Relaxed structures from a DFT study of these cases:
- a Se vacancy with added 2 F near the interface of amorphous Al2O3 on monolayer WSe2
- a Se vacancy near the interface of amorphous Al2O3 on monolayer WSe2

They can include metastable forms and reference structures, such as a clean host or a free molecule. Learned potentials proposed many of the starting structures, and made any amorphous part.

A periodic cell (Al64F2H8O100Se31W16, charge -3, net moment 1 μB), relaxed in r2SCAN+rVV10:
221
Lattice="13.1978 0 0 0 11.4296 0 0 0 19.3007" pbc="T T T"
Se 9.997 0.956 1.224
Se 8.318 3.817 1.377
Se 6.676 6.632 1.432
Se 6.749 0.85 1.529
Se 3.379 0.893 1.508
Se 1.75 3.744 1.503
Se 5.029 3.738 1.475
Se 11.686 3.834 1.454
Se 3.383 6.612 1.479
Se 0.099 6.653 1.465
Se 9.982 6.699 1.463
Se 1.753 9.493 1.52
Se 5.024 9.495 1.491
Se 8.33 9.56 1.505
Se 11.656 9.553 1.529
Se 0.032 0.79 1.632
W 9.98 2.796 2.936
W 8.619 0.073 3.137
W 0.073 2.818 3.147
W 6.73 2.827 3.101
W 1.727 5.666 3.147
W 5.053 5.66 3.129
W 8.341 5.69 3.093
W 11.633 5.723 3.117
W 6.654 8.505 3.124
W 9.987 8.556 3.145
W 11.33 0.042 3.176
W 3.395 2.791 3.177
W 0.124 8.506 3.163
W 3.399 8.507 3.159
W 1.791 11.361 3.227
W 5.018 11.376 3.184
Se 8.42 3.719 4.716
Se 11.563 3.753 4.711
F 9.963 0.319 4.805
Se 6.821 0.908 4.775
Se 13.164 0.891 4.798
Se 1.718 3.758 4.821
Se 5.091 3.752 4.798
Se 0.071 6.603 4.826
Se 3.399 6.585 4.808
Se 6.708 6.606 4.794
Se 9.971 6.648 4.787
Se 1.753 9.425 4.844
Se 5.052 9.459 4.824
Se 8.32 9.506 4.764
Se 11.637 9.499 4.811
Se 3.419 0.923 4.898
F 10.19 2.169 6.424
H 1.52 8.022 7.113
H 1.86 11.139 7.08
H 9.658 6.15 7.386
H 7.547 8.879 7.386
O 9.576 9.931 7.747
Al 10.87 1.595 7.812
O 6.947 9.538 7.77
O 12.445 0.708 7.889
O 1.616 10.625 7.86
O 1.62 2.336 8.033
O 9.604 5.391 7.976
O 1.448 7.606 7.988
O 4.359 7.491 8.114
O 6.992 6.009 8.189
O 12.295 8.963 8.224
O 7.192 3.327 8.352
O 12.234 5.89 8.411
O 6.98 0.652 8.534
O 4.489 1.909 8.464
O 11.751 3.097 8.453
Al 5.441 8.923 8.496
Al 8.305 10.868 8.457
O 9.464 0.982 8.622
Al 0.042 2.162 8.617
O 4.488 4.729 8.596
Al 13.081 10.576 8.642
Al 12.956 7.383 8.696
O 4.427 10.357 8.662
Al 5.51 3.321 8.756
Al 8.091 4.855 8.834
Al 11.027 4.72 8.899
Al 5.505 6.298 8.918
Al 10.716 9.514 8.934
Al 5.332 0.43 9.044
Al 2.857 7.332 9.023
Al 8.248 2.12 9.136
Al 2.836 2.019 9.162
Al 2.61 10.311 9.376
O 9.419 3.607 9.533
O 6.07 7.988 9.825
O 2.413 5.876 9.887
O 11.675 10.777 9.855
O 10.126 8.28 10.01
O 0.931 10.011 10.015
O 2.855 0.488 10.096
O 3.083 8.668 10.203
O 8.456 10.438 10.227
Al 3.719 4.647 10.26
O 0.126 1.72 10.352
O 2.645 3.191 10.517
O 0.123 7.397 10.494
O 5.441 3.364 10.584
O 7.751 4.97 10.701
O 10.779 5.436 10.693
O 5.066 5.903 10.697
O 5.283 0.602 10.792
O 7.908 1.763 10.819
Al 12.103 0.575 11.144
Al 1.089 5.973 11.135
Al 9.36 4.322 11.249
Al 8.752 8.921 11.16
O 0.195 4.412 11.296
Al 10.937 7.257 11.333
Al 0.117 9.259 11.414
Al 8.717 0.255 11.515
Al 5.909 7.608 11.507
Al 1.063 2.763 11.593
Al 6.188 4.7 11.63
Al 3.695 0.583 11.715
O 10.428 0.835 11.749
Al 6.299 1.779 11.669
O 9.277 7.4 12.002
Al 3.162 8.665 11.991
O 11.69 8.812 12.017
O 7.079 8.837 12.058
O 10.59 3.395 12.182
Al 11.849 4.664 12.206
O 12.948 10.866 12.258
O 3.781 10.331 12.442
O 2.133 6.15 12.493
O 2.076 0.987 12.619
O 4.529 7.761 12.644
O 1.486 8.822 12.554
O 9.214 10.018 12.593
O 7.218 0.345 12.662
O 6.763 3.268 12.729
O 6.591 6.307 12.677
O 11.825 6.402 12.707
O 12.75 1.855 12.785
O 4.509 1.849 12.857
O 1.961 3.426 13.116
O 4.652 4.738 13.075
O 8.905 5.06 13.167
Al 8.265 6.7 13.168
Al 10.908 9.892 13.249
Al 10.786 1.866 13.262
Al 0.517 0.479 13.522
Al 7.54 9.614 13.625
Al 2.767 5.083 13.732
O 8.899 2.147 13.809
Al 5.141 6.442 13.825
O 12.353 4.25 13.866
Al 2.927 1.932 13.962
Al 5.388 3.197 13.982
Al 8.177 3.745 14.034
O 11.004 11.425 14.148
Al 7.706 0.942 14.239
Al 4.114 10.337 14.175
Al 11.937 7.034 14.333
Al 1.336 8.937 14.295
Al 0.618 3.493 14.399
O 8.056 7.969 14.391
O 11.057 8.609 14.538
O 5.738 9.905 14.665
O 3.696 6.183 14.85
O 0.671 10.516 14.757
O 3.522 0.419 14.924
O 1.169 1.841 14.93
O 6.703 4.274 14.929
O 3.035 9.066 14.874
O 8.1 10.787 14.869
O 6.324 1.76 15.001
O 11.127 2.274 15.029
O 3.854 3.16 15.008
O 0.35 7.627 14.971
O 1.557 4.867 15.058
Al 11.356 4.015 15.356
O 11.213 5.895 15.501
O 5.979 6.927 15.479
Al 10.828 0.622 15.816
O 9.464 4.125 15.836
Al 7.701 7.595 16.124
O 12.948 3.583 16.247
Al 10.716 8.904 16.274
O 9.081 1.156 16.397
Al 4.534 6.396 16.363
Al 5.933 10.097 16.442
O 12.451 0.525 16.6
Al 6.755 4.655 16.631
O 9.545 7.669 16.633
Al 0.383 10.561 16.593
Al 8.4 10.856 16.622
Al 3.399 0.471 16.701
Al 0.532 1.86 16.726
Al 1.036 4.766 16.727
Al 9.772 5.898 16.675
Al 3.193 8.925 16.692
O 10.102 10.458 16.665
Al 6.248 1.71 16.772
Al 3.779 3.425 16.763
Al 0.365 7.783 16.805
O 7.903 5.937 16.906
O 7.333 9.161 16.877
Al 9.099 2.778 17
O 4.975 4.764 17.031
O 12.33 9.039 16.966
O 1.516 9.143 17.036
O 4.241 10.336 17.004
O 6.755 0.095 17.139
O 1.703 0.452 17.133
O 4.501 1.829 17.217
O 7.303 3.064 17.308
O 2.145 3.505 17.318
O 3.893 7.562 17.388
O 0.585 6.237 17.47
O 10.459 2.822 18.067
O 10.609 5.365 18.111
H 10.625 3.775 18.296
H 11.442 5.787 18.346
O 13.045 2.234 18.412
H 12.052 2.395 18.388
H 0.267 2.809 19.07

A periodic cell (Al64F2H8O100Se31W16), relaxed in HSE06+D3(BJ):
221
Lattice="13.1978 0 0 0 11.4296 0 0 0 19.3007" pbc="T T T"
Se 1.211 1.305 1.444
Se 4.474 1.334 1.45
Se 7.779 1.323 1.421
Se 11.063 1.306 1.388
Se 4.484 7.027 1.443
Se 7.782 7.046 1.44
Se 2.833 9.902 1.446
Se 6.128 9.898 1.432
Se 9.41 9.918 1.404
Se 12.75 9.915 1.404
Se 2.824 4.183 1.457
Se 6.134 4.183 1.46
Se 9.423 4.211 1.468
Se 12.7 4.216 1.462
Se 1.178 7.046 1.462
Se 11.079 7.068 1.453
W 9.442 0.381 3.04
W 12.719 0.381 3.031
W 2.835 0.375 3.113
W 6.132 0.381 3.085
W 1.155 3.22 3.1
W 4.476 3.23 3.112
W 7.8 3.219 3.106
W 11.065 3.199 3.053
W 2.836 6.086 3.108
W 6.139 6.095 3.106
W 9.431 6.111 3.107
W 12.713 6.103 3.117
W 4.483 8.938 3.088
W 1.171 8.969 3.097
W 7.793 8.961 3.088
W 11.078 8.998 3.074
F 11.126 1.285 4.173
Se 1.129 1.316 4.741
Se 7.811 1.305 4.732
Se 12.679 4.147 4.748
Se 9.456 4.178 4.735
Se 1.177 7.055 4.739
Se 6.132 9.908 4.728
Se 9.447 9.956 4.73
Se 12.703 9.958 4.733
Se 4.492 1.325 4.763
Se 2.81 4.173 4.763
Se 6.143 4.181 4.76
Se 4.49 7.04 4.755
Se 7.784 7.063 4.761
Se 11.071 7.093 4.756
Se 2.839 9.891 4.751
F 10.171 1.956 6.215
H 1.209 7.506 7.057
H 1.508 11.21 7.189
H 9.333 6.217 7.594
H 7.231 8.63 7.643
O 9.242 9.812 7.731
O 12.179 0.623 7.814
Al 10.609 1.51 7.755
O 6.619 9.357 7.812
O 1.292 10.526 7.826
O 1.327 2.228 7.999
O 9.276 5.345 7.982
O 1.115 7.498 8.019
O 4.021 7.367 8.124
O 6.655 5.904 8.156
O 11.957 8.881 8.209
O 6.886 3.227 8.309
O 11.89 5.826 8.345
O 9.127 0.931 8.437
O 4.179 1.794 8.431
O 11.45 3.014 8.398
Al 7.981 10.765 8.444
O 6.646 0.517 8.477
Al 12.945 2.074 8.599
O 4.176 4.59 8.579
Al 5.09 8.798 8.55
O 4.099 10.243 8.628
Al 12.762 10.485 8.629
Al 12.616 7.303 8.716
Al 5.21 3.193 8.762
Al 7.763 4.766 8.83
Al 10.716 4.643 8.888
Al 5.178 6.171 8.925
Al 10.39 9.447 8.945
Al 5.006 0.31 9.023
Al 2.532 1.916 9.15
Al 7.962 2.043 9.096
Al 2.527 7.228 9.053
Al 2.278 10.205 9.36
O 9.12 3.519 9.493
O 5.733 7.839 9.839
O 11.351 10.744 9.806
O 2.091 5.764 9.889
O 9.833 8.181 9.997
O 0.602 9.892 9.989
O 2.545 0.379 10.067
Al 3.381 4.542 10.231
O 2.771 8.577 10.195
O 8.214 10.348 10.198
O 13.022 1.628 10.319
O 2.342 3.081 10.496
O 13.002 7.278 10.492
O 5.177 3.208 10.564
O 7.441 4.856 10.676
O 10.487 5.335 10.669
O 4.734 5.745 10.68
O 4.97 0.483 10.764
O 7.621 1.643 10.755
Al 11.803 0.5 11.144
Al 9.067 4.24 11.222
Al 0.779 5.863 11.15
Al 8.483 8.827 11.158
O 13.09 4.301 11.293
Al 10.646 7.152 11.328
Al 13.017 9.15 11.406
Al 8.43 0.159 11.495
Al 5.625 7.526 11.526
Al 6.004 1.672 11.594
Al 0.76 2.649 11.584
Al 5.865 4.587 11.599
Al 3.386 0.48 11.691
O 10.121 0.749 11.735
O 8.984 7.293 11.983
Al 2.867 8.568 11.984
O 11.391 8.708 11.991
O 6.804 8.75 12.032
O 10.276 3.302 12.169
Al 11.551 4.55 12.203
O 12.631 10.753 12.235
O 3.469 10.235 12.422
O 1.836 6.041 12.49
O 1.188 8.715 12.532
O 6.923 0.262 12.602
O 1.752 0.902 12.577
O 6.293 6.207 12.645
O 4.235 7.659 12.629
O 8.927 9.924 12.58
O 12.427 1.732 12.728
O 6.451 3.142 12.683
O 11.526 6.287 12.698
O 4.184 1.748 12.828
O 1.658 3.326 13.106
O 4.367 4.624 13.055
O 8.589 4.951 13.134
Al 7.967 6.596 13.145
Al 10.631 9.8 13.22
Al 10.489 1.769 13.251
Al 0.203 0.376 13.487
Al 7.269 9.508 13.605
Al 2.478 4.98 13.72
O 8.592 2.05 13.825
Al 4.852 6.322 13.802
Al 2.618 1.834 13.918
Al 5.062 3.075 13.942
Al 7.801 3.613 13.889
O 12.058 4.124 13.859
Al 3.815 10.245 14.147
O 10.712 11.331 14.118
Al 7.371 0.848 14.176
Al 11.653 6.934 14.314
Al 1.042 8.838 14.267
Al 0.337 3.409 14.391
O 7.767 7.87 14.365
O 10.783 8.512 14.506
O 5.44 9.821 14.631
O 0.371 10.413 14.726
O 3.419 6.067 14.835
O 2.737 8.973 14.846
O 7.79 10.719 14.834
O 3.204 0.324 14.88
O 0.83 1.734 14.893
O 6.421 4.153 14.881
O 6.003 1.657 14.956
O 10.841 2.167 15.031
O 3.536 3.06 14.983
O 1.263 4.778 15.048
O 0.066 7.531 14.952
Al 11.074 3.919 15.348
O 10.97 5.808 15.509
O 5.711 6.8 15.454
Al 10.515 0.499 15.781
O 9.286 4.053 15.946
Al 7.426 7.493 16.1
Al 10.427 8.792 16.231
O 12.682 3.475 16.261
Al 4.266 6.295 16.34
Al 5.642 10.019 16.394
O 8.835 1.05 16.453
Al 0.082 10.432 16.547
Al 3.091 0.389 16.642
O 12.125 0.374 16.588
Al 0.155 1.703 16.642
Al 6.494 4.561 16.569
O 9.259 7.564 16.61
O 9.793 10.333 16.623
Al 8.104 10.767 16.577
Al 5.954 1.627 16.719
Al 3.498 3.357 16.733
Al 0.765 4.694 16.716
Al 9.524 5.797 16.694
Al 2.905 8.829 16.65
Al 0.066 7.679 16.77
O 7.036 9.072 16.842
O 7.633 5.836 16.904
Al 8.84 2.685 17.001
O 4.723 4.667 17.008
O 12.035 8.935 16.95
O 1.225 9.035 17.025
O 3.944 10.254 16.967
O 6.464 0.014 17.116
O 1.391 0.37 17.096
O 4.201 1.741 17.182
O 7.029 2.965 17.273
O 1.925 3.559 17.395
O 3.611 7.47 17.354
O 0.237 6.141 17.479
H 11.329 5.67 18.123
O 10.12 2.767 18.194
O 10.411 5.38 18.167
H 11.712 2.289 18.305
H 10.314 3.729 18.321
O 12.7 2.095 18.388
H 13.097 2.874 18.796

A periodic cell (Al64F2H8O100Se31W16, charge -1, net moment 1 μB), relaxed in HSE06+D3(BJ):
221
Lattice="13.1978 0 0 0 11.4296 0 0 0 19.3007" pbc="T T T"
Se 7.803 1.4 1.341
Se 9.509 9.869 1.336
Se 1.297 1.357 1.445
Se 4.544 1.383 1.411
Se 2.921 4.234 1.443
Se 6.234 4.224 1.449
Se 7.884 7.041 1.425
Se 4.579 7.06 1.429
Se 2.915 9.94 1.432
Se 6.216 9.918 1.398
Se 12.836 9.982 1.429
Se 11.125 1.33 1.481
Se 9.549 4.22 1.501
Se 12.802 4.246 1.477
Se 1.27 7.096 1.462
Se 11.18 7.092 1.465
W 9.391 0.344 2.941
W 6.202 0.424 3.03
W 7.887 8.966 3.047
W 2.937 0.42 3.091
W 12.845 0.455 3.081
W 7.887 3.247 3.099
W 11.207 3.237 3.112
W 1.278 3.273 3.103
W 4.571 3.27 3.09
W 2.936 6.132 3.1
W 6.232 6.127 3.097
W 9.527 6.13 3.114
W 12.822 6.143 3.122
W 1.263 9.018 3.098
W 4.573 8.974 3.064
W 11.169 9.029 3.076
F 11.575 1.533 4.334
Se 7.875 1.317 4.691
Se 4.597 1.36 4.734
Se 6.234 4.213 4.745
Se 9.544 4.194 4.748
Se 1.283 7.108 4.739
Se 4.59 7.088 4.742
Se 2.943 9.939 4.735
Se 6.232 9.948 4.678
Se 9.517 9.995 4.695
Se 12.79 10 4.74
Se 1.291 1.369 4.752
Se 2.93 4.223 4.756
Se 12.825 4.218 4.771
Se 7.875 7.098 4.75
Se 11.168 7.125 4.755
F 10.126 1.893 6.213
H 1.193 7.468 7.054
H 1.521 11.043 7.104
H 9.302 6.175 7.553
H 7.21 8.652 7.594
Al 10.585 1.479 7.747
O 12.162 0.604 7.832
O 6.596 9.363 7.815
O 9.221 9.801 7.75
O 1.28 10.482 7.843
O 1.296 2.253 8.028
O 9.25 5.328 7.995
O 1.093 7.461 8.018
O 3.998 7.359 8.135
O 6.632 5.895 8.177
O 11.94 8.861 8.227
O 6.862 3.218 8.329
O 4.154 1.787 8.447
O 11.414 2.991 8.399
O 11.87 5.801 8.374
O 6.628 0.516 8.501
O 9.11 0.916 8.467
Al 5.074 8.79 8.548
Al 7.961 10.758 8.454
Al 12.914 2.064 8.606
O 4.152 4.584 8.595
O 4.082 10.235 8.649
Al 12.745 10.467 8.633
Al 12.599 7.28 8.719
Al 5.185 3.187 8.77
Al 7.739 4.756 8.841
Al 10.685 4.62 8.894
Al 5.152 6.164 8.934
Al 4.985 0.305 9.036
Al 10.371 9.429 8.953
Al 7.937 2.029 9.108
Al 2.502 7.214 9.058
Al 2.504 1.91 9.16
Al 2.262 10.194 9.371
O 9.095 3.511 9.51
O 5.71 7.838 9.846
O 11.332 10.721 9.819
O 2.076 5.753 9.908
O 9.803 8.172 10.011
O 0.583 9.897 10.005
O 2.522 0.372 10.077
Al 3.366 4.528 10.249
O 2.741 8.564 10.205
O 8.178 10.34 10.212
O 12.991 1.622 10.332
O 2.323 3.069 10.518
O 12.991 7.274 10.498
O 5.148 3.207 10.577
O 7.418 4.849 10.692
O 10.459 5.325 10.684
O 4.716 5.744 10.693
O 4.945 0.48 10.778
O 7.597 1.641 10.773
Al 11.777 0.486 11.146
Al 9.041 4.228 11.234
Al 0.758 5.855 11.159
Al 8.454 8.82 11.167
O 13.066 4.295 11.303
Al 10.614 7.143 11.337
Al 12.992 9.143 11.411
Al 8.404 0.152 11.505
Al 5.597 7.514 11.531
Al 5.98 1.666 11.609
Al 0.733 2.642 11.594
Al 5.844 4.581 11.612
Al 3.36 0.477 11.701
O 10.098 0.739 11.742
O 8.956 7.286 11.996
Al 2.839 8.56 11.993
O 6.775 8.74 12.042
O 11.367 8.697 11.998
O 10.252 3.293 12.18
Al 11.526 4.545 12.21
O 12.599 10.744 12.25
O 3.444 10.228 12.429
O 1.806 6.036 12.505
O 1.161 8.711 12.543
O 6.897 0.253 12.616
O 1.726 0.892 12.589
O 4.207 7.652 12.636
O 8.903 9.916 12.589
O 12.405 1.727 12.743
O 6.426 3.137 12.697
O 6.266 6.199 12.657
O 11.502 6.282 12.705
O 4.158 1.742 12.84
O 1.629 3.318 13.117
O 4.339 4.617 13.062
O 8.563 4.943 13.148
Al 7.939 6.588 13.156
Al 10.61 9.796 13.225
Al 10.464 1.76 13.258
Al 0.177 0.37 13.5
Al 7.241 9.501 13.614
Al 2.447 4.97 13.732
O 8.566 2.042 13.826
Al 4.823 6.315 13.811
Al 2.589 1.827 13.931
Al 7.781 3.608 13.914
O 12.031 4.119 13.866
Al 5.037 3.07 13.952
O 10.685 11.327 14.127
Al 7.35 0.841 14.19
Al 3.789 10.238 14.155
Al 11.625 6.93 14.321
Al 1.015 8.833 14.278
Al 0.306 3.4 14.403
O 7.737 7.862 14.373
O 10.757 8.509 14.513
O 5.414 9.813 14.637
O 0.345 10.408 14.736
O 3.391 6.059 14.843
O 7.765 10.708 14.842
O 3.179 0.317 14.889
O 0.811 1.728 14.906
O 6.39 4.15 14.891
O 2.712 8.966 14.852
O 5.981 1.651 14.966
O 10.812 2.162 15.033
O 3.511 3.055 14.99
O 0.038 7.525 14.959
O 1.234 4.769 15.059
Al 11.043 3.912 15.355
O 10.933 5.799 15.505
O 5.679 6.798 15.46
Al 10.491 0.498 15.79
O 9.244 4.041 15.939
Al 7.399 7.487 16.107
Al 10.401 8.789 16.24
O 12.649 3.469 16.263
Al 4.236 6.286 16.348
O 8.8 1.046 16.446
Al 5.617 10.01 16.402
O 12.105 0.378 16.59
Al 6.463 4.553 16.582
O 9.232 7.559 16.61
O 9.77 10.332 16.627
Al 0.057 10.432 16.56
Al 8.079 10.761 16.587
Al 3.067 0.378 16.654
Al 5.928 1.619 16.731
Al 0.144 1.707 16.667
Al 3.469 3.344 16.742
Al 0.731 4.681 16.727
Al 9.492 5.791 16.694
Al 2.878 8.822 16.66
Al 0.04 7.675 16.782
O 7.011 9.065 16.846
O 7.603 5.831 16.902
Al 8.81 2.676 17.012
O 4.69 4.658 17.013
O 12.01 8.932 16.953
O 1.199 9.03 17.026
O 3.92 10.244 16.97
O 6.437 0.005 17.118
O 1.369 0.357 17.102
O 4.175 1.731 17.184
O 7 2.959 17.277
O 1.884 3.521 17.383
O 3.58 7.461 17.357
O 0.217 6.136 17.479
O 10.1 2.743 18.185
O 10.376 5.362 18.154
H 11.284 5.679 18.157
H 11.699 2.253 18.341
H 10.292 3.7 18.336
O 12.69 2.082 18.4
H 13.076 2.832 18.868

A periodic cell (Al64F2H8O100Se31W16, charge -1, net moment 1 μB), relaxed in HSE06+D3(BJ):
221
Lattice="13.1978 0 0 0 11.4296 0 0 0 19.3007" pbc="T T T"
Se 12.821 9.847 1.33
Se 7.855 1.346 1.406
Se 11.166 1.298 1.437
Se 1.348 1.359 1.365
Se 4.569 1.357 1.413
Se 2.895 4.201 1.442
Se 6.202 4.209 1.438
Se 1.251 7.026 1.44
Se 4.556 7.04 1.425
Se 7.853 7.07 1.425
Se 11.148 7.071 1.445
Se 2.91 9.906 1.415
Se 6.207 9.914 1.411
Se 9.486 9.952 1.405
Se 9.486 4.223 1.463
Se 12.752 4.206 1.467
W 12.917 0.324 2.924
W 2.926 0.399 3.062
W 6.203 0.401 3.06
W 9.491 0.423 3.056
W 1.235 3.231 3.084
W 4.552 3.246 3.087
W 7.852 3.244 3.091
W 11.098 3.211 3.074
W 2.911 6.097 3.094
W 6.208 6.116 3.09
W 9.493 6.129 3.092
W 12.784 6.101 3.105
W 1.242 8.954 3.055
W 4.56 8.952 3.062
W 7.866 8.983 3.074
W 11.152 9.004 3.057
F 10.863 1.482 4.266
Se 1.209 1.309 4.698
Se 4.558 1.338 4.733
Se 7.844 1.334 4.727
Se 12.751 4.144 4.738
Se 2.886 4.183 4.743
Se 6.202 4.204 4.744
Se 9.493 4.219 4.732
Se 1.248 7.065 4.724
Se 4.561 7.063 4.737
Se 7.851 7.088 4.745
Se 11.142 7.102 4.737
Se 2.904 9.911 4.703
Se 6.2 9.929 4.705
Se 9.527 9.973 4.715
Se 12.788 9.977 4.69
F 10.026 2.121 6.381
H 1.201 7.468 7.054
H 1.511 11.086 7.113
H 9.311 6.195 7.582
H 7.216 8.661 7.611
O 12.146 0.64 7.844
Al 10.577 1.538 7.827
O 6.6 9.372 7.826
O 9.218 9.801 7.76
O 1.274 10.518 7.848
O 1.31 2.257 8.031
O 9.261 5.342 8.012
O 1.104 7.482 8.018
O 4.006 7.367 8.14
O 6.641 5.899 8.183
O 11.945 8.883 8.23
O 6.865 3.222 8.335
O 11.875 5.832 8.379
O 6.635 0.524 8.508
O 9.12 0.904 8.522
O 4.163 1.795 8.454
O 11.446 3.023 8.478
Al 7.966 10.761 8.471
Al 12.934 2.079 8.625
O 4.159 4.595 8.602
Al 5.077 8.798 8.556
Al 12.743 10.493 8.639
Al 12.611 7.306 8.723
O 4.085 10.244 8.65
Al 5.19 3.197 8.777
Al 7.748 4.757 8.847
Al 10.702 4.649 8.911
Al 5.162 6.172 8.94
Al 4.991 0.312 9.042
Al 10.376 9.44 8.96
Al 7.931 2.028 9.119
Al 2.509 7.223 9.062
Al 2.515 1.917 9.167
Al 2.262 10.206 9.372
O 9.094 3.511 9.514
O 11.336 10.735 9.828
O 2.085 5.761 9.911
O 5.716 7.847 9.852
O 9.81 8.182 10.019
O 0.586 9.907 10.007
O 2.531 0.379 10.084
O 2.747 8.575 10.207
O 8.174 10.341 10.227
O 13.016 1.615 10.345
Al 3.376 4.537 10.257
O 2.33 3.078 10.523
O 13.007 7.287 10.501
O 5.146 3.218 10.585
O 7.424 4.854 10.698
O 10.464 5.332 10.692
O 4.726 5.754 10.701
O 4.952 0.485 10.784
O 7.594 1.647 10.787
Al 11.787 0.494 11.161
Al 9.045 4.228 11.238
Al 0.766 5.862 11.162
Al 8.458 8.824 11.176
O 13.074 4.301 11.306
Al 10.619 7.15 11.343
Al 13 9.147 11.415
Al 8.406 0.157 11.513
Al 5.602 7.516 11.536
Al 5.98 1.67 11.625
Al 0.747 2.649 11.599
Al 5.852 4.587 11.62
Al 3.367 0.48 11.707
O 10.102 0.743 11.75
O 8.962 7.29 12.003
Al 2.847 8.569 11.995
O 11.374 8.701 12.002
O 6.78 8.741 12.052
O 10.258 3.298 12.184
Al 11.533 4.549 12.213
O 12.604 10.745 12.26
O 3.452 10.234 12.437
O 1.814 6.04 12.508
O 1.17 8.718 12.547
O 6.901 0.254 12.628
O 1.734 0.897 12.596
O 4.213 7.657 12.642
O 8.909 9.919 12.598
O 12.406 1.727 12.748
O 6.431 3.145 12.706
O 6.271 6.203 12.666
O 11.512 6.287 12.707
O 4.168 1.746 12.846
O 1.638 3.323 13.122
O 4.343 4.624 13.071
O 8.569 4.949 13.155
Al 7.945 6.593 13.163
Al 10.618 9.803 13.228
Al 10.468 1.764 13.265
Al 0.184 0.374 13.507
Al 7.247 9.506 13.62
Al 2.456 4.977 13.737
O 8.571 2.046 13.832
Al 4.828 6.323 13.818
Al 2.598 1.832 13.937
Al 7.79 3.615 13.926
O 12.038 4.122 13.867
Al 5.045 3.078 13.962
O 10.688 11.331 14.134
Al 7.357 0.845 14.2
Al 3.795 10.243 14.163
Al 11.632 6.936 14.322
Al 1.022 8.838 14.283
Al 0.313 3.407 14.408
O 7.743 7.867 14.381
O 10.762 8.514 14.516
O 5.419 9.818 14.646
O 0.353 10.413 14.742
O 3.187 0.322 14.896
O 0.816 1.733 14.908
O 6.395 4.155 14.901
O 3.396 6.066 14.85
O 2.718 8.971 14.86
O 7.77 10.711 14.852
O 5.988 1.657 14.975
O 10.816 2.167 15.04
O 3.518 3.059 14.998
O 0.044 7.53 14.962
O 1.241 4.777 15.061
Al 11.048 3.917 15.355
O 10.936 5.804 15.503
O 5.684 6.804 15.469
Al 10.495 0.501 15.796
O 9.242 4.048 15.93
Al 7.403 7.493 16.114
Al 10.405 8.795 16.242
O 12.656 3.475 16.261
O 8.804 1.049 16.45
Al 4.241 6.292 16.355
Al 5.622 10.015 16.411
O 12.11 0.38 16.593
Al 6.469 4.558 16.592
O 9.238 7.564 16.615
O 9.774 10.336 16.637
Al 0.063 10.436 16.565
Al 8.083 10.764 16.596
Al 3.072 0.384 16.661
Al 5.934 1.623 16.74
Al 0.147 1.71 16.667
Al 3.475 3.35 16.749
Al 0.737 4.688 16.729
Al 9.496 5.796 16.692
Al 2.883 8.828 16.668
Al 0.044 7.68 16.785
O 7.609 5.836 16.91
O 7.016 9.069 16.856
Al 8.817 2.682 17.007
O 4.696 4.663 17.021
O 12.014 8.937 16.954
O 1.204 9.034 17.032
O 3.925 10.249 16.978
O 6.443 0.01 17.128
O 1.373 0.362 17.105
O 4.181 1.737 17.192
O 7.008 2.964 17.286
O 1.89 3.531 17.386
O 3.585 7.466 17.365
O 0.215 6.139 17.48
O 10.388 5.362 18.146
H 11.297 5.678 18.143
O 10.116 2.754 18.169
H 11.695 2.269 18.323
H 10.307 3.713 18.318
O 12.687 2.092 18.392
H 13.07 2.848 18.856
